Simulation summary

Formula, Symmetry, Method, Band-gap shift per unit pressure [meV/GPa], Calculated slope of E_g versus the natural logarithm of volume [eV], Calculated direct-gap volume deformation potential a_V [eV], Bulk modulus of elasticity [GPa]
CoSbTh, "F4̄3m, cubic", DFT (r2SCAN), 1.1, -0.12, 0.71, 117
Hg₅I₂, "C2/m, monoclinic", r2SCAN+rVV10, -263, 5.53, 5.46, 21.1
C₈H₁₂ClCu, "P1̄, triclinic", r2SCAN+rVV10, -11.8, 0.12, 0.08, 9.9
MoSe₄Te₂W₂, "P3m1, trigonal", r2SCAN+rVV10, 15.4, -0.52, -1.72, 33.7